Simulation summary

ωB97M-V/SMD//B3LYP-D4 predicts that the aqueous cleavage of the Ge-O bond of Ge(OH)3-OGe(OH)3 (a cluster model of GeO2) by NH2OH (by its O) (3 further explicit waters, etchant at 1 mol/L, associative path) (remark: this method missed its lab check) has an E_el(product complex) − E_el(separated reactants) of -65.3 kJ/mol.
ωB97M-V/SMD//B3LYP-D4 predicts that breaking of the Hf–O bond in the HfO2 model compound Hf(OH)3-OHf(OH)3 by the HO2⁻ ion (its O–O bond remaining unbroken) under aqueous conditions (3 further explicit waters, etchant at 1 mol/L, a path on which the metal first binds the new group) (remark: this method missed its lab check; includes the metal's uptake of water; the metal may hold too few waters; forms with a further bridge, which can be much lower, were left out) has an E_el(product complex) − E_el(separated reactants) of -168.6 kJ/mol.
ωB97M-V/SMD//B3LYP-D4 predicts that the aqueous cleavage of the Si-O bond of SiF3-OSO2OH (a cluster model of SiO2 in sulfuric acid) by H3PO4 (3 further explicit waters, etchant at 1 mol/L, associative path) (remark: this method missed its lab check) has an E_el(product complex) − E_el(separated reactants) of -121.0 kJ/mol.
ωB97M-V/SMD//B3LYP-D4 gives the aqueous cleavage of the Ge-Ge bond of Ge(OH)3-GeH3 (a cluster model of germanium) by F⁻ (3 further explicit waters, etchant at 1 mol/L, associative path) (remark: this method missed its lab check) an E_el(product complex) − E_el(separated reactants) of -53.3 kJ/mol.
ωB97M-V/SMD//B3LYP-D4 predicts that the aqueous cleavage of the Ge-O bond of Ge(OH)2F-OSiH3 (a cluster model of SiGe's oxide) by H3PO4 (3 further explicit waters, etchant at 1 mol/L, associative path) (remark: this method missed its lab check) has an E_el(product complex) − E_el(separated reactants) of -52.2 kJ/mol.
ωB97M-V/SMD//B3LYP-D4 gives the aqueous cleavage of the Ge-Si bond of Ge(GeH3)2(OH)-SiH3 (a cluster model of SiGe) by OH⁻ (3 further explicit waters, etchant at 1 mol/L, associative path) (remark: this method missed its lab check) an E_el(product complex) − E_el(separated reactants) of -56.9 kJ/mol.
ωB97M-V/SMD//B3LYP-D4 predicts that the aqueous cleavage of the Si-N bond of Si(NH2)3-NHSi(CH3)3 (a cluster model of SiCN) by F⁻ (3 further explicit waters, etchant at 1 mol/L, associative path) (remark: this method missed its lab check) has an E_el(product complex) − E_el(separated reactants) of -63.2 kJ/mol.
ωB97M-V/SMD//B3LYP-D4 predicts that W–O bond cleavage in WO2(OH)-OWO2OH (a cluster model of WO3) by HF2⁻ in aqueous solution (3 further explicit waters, etchant at 1 mol/L, a path on which the metal first binds the new group) (remark: this method missed its lab check; includes the metal's uptake of water; the metal may hold too few waters; forms with a further bridge, which can be much lower, were left out) has an E_el(product complex) − E_el(separated reactants) of -123.2 kJ/mol.
ωB97M-V/SMD//B3LYP-D4 predicts that the Si–Si bond-breaking reaction between OH⁻ and SiH2(OH)-Si(GeH3)3, a cluster model for SiGe, in water (3 further explicit waters, etchant at 1 mol/L, associative path) (remark: this method missed its lab check) has an E_el(product complex) − E_el(separated reactants) of -164.4 kJ/mol.
ωB97M-V/SMD//B3LYP-D4 gives aqueous-phase HF2⁻ attack cleaving the Si–O linkage of a Si(OH)3-OB(OH)2 cluster representing borosilicate glass (3 further explicit waters, etchant at 1 mol/L, associative path) (remark: this method missed its lab check) an E_el(product complex) − E_el(separated reactants) of -80.8 kJ/mol.
ωB97M-V/SMD//B3LYP-D4 predicts that Ti–O bond cleavage in Ti(OH)2F-OTi(OH)3 (a cluster model of TiO2) by F⁻ in aqueous solution (3 further explicit waters, etchant at 1 mol/L, a path on which the metal first binds the new group) (remark: this method missed its lab check; includes the metal's uptake of water; the metal may hold too few waters; forms with a further bridge, which can be much lower, were left out) has an E_el(product complex) − E_el(separated reactants) of -82.3 kJ/mol.
ωB97M-V/SMD//B3LYP-D4 gives HF attack on a Si(OSiH3)2(OH)-OH cluster representing SiO2 with Si–O bond rupture in aqueous medium (3 further explicit waters, etchant at 1 mol/L, associative path) (remark: this method missed its lab check) an E_el(product complex) − E_el(separated reactants) of -55.6 kJ/mol.
ωB97M-V/SMD//B3LYP-D4 gives the aqueous cleavage of the Ga-P bond of GaCl2(H2O)-PH2 (a cluster model of GaP) by H3PO4 (3 further explicit waters, etchant at 1 mol/L, a path on which the metal first binds the new group) (remark: this method missed its lab check; includes the metal's uptake of water; the metal may hold too few waters) an E_el(product complex) − E_el(separated reactants) of -72.7 kJ/mol.
ωB97M-V/SMD//B3LYP-D4 predicts that the aqueous cleavage of the Si-O bond of Si(OH)3-OAl(OH)3⁻ (a cluster model of a silicate of Al) by acid hydrolysis with H3O⁺ (3 further explicit waters, etchant at 1 mol/L, associative path) (remark: this method missed its lab check; includes the metal's uptake of water; the metal may hold too few waters; forms with a further bridge, which can be much lower, were left out) has an E_el(product complex) − E_el(separated reactants) of -71.2 kJ/mol.
ωB97M-V/SMD//B3LYP-D4 gives the aqueous cleavage of the Ta-O bond of TaO(OH)2-OTaO(OH)2 (a cluster model of Ta2O5) by acetic acid (3 further explicit waters, etchant at 1 mol/L, a path on which the metal first binds the new group) (remark: this method missed its lab check; includes the metal's uptake of water; the metal may hold too few waters; forms with a further bridge, which can be much lower, were left out) an E_el(product complex) − E_el(separated reactants) of -122.0 kJ/mol.
ωB97M-V/SMD//B3LYP-D4 predicts that the attack of HF2⁻ on Si(OH)3-C(SiH3)3 (a cluster representing SiC or SiCO) with Si–C cleavage in water (3 further explicit waters, etchant at 1 mol/L, associative path) (remark: this method missed its lab check) has an E_el(product complex) − E_el(separated reactants) of -138.8 kJ/mol.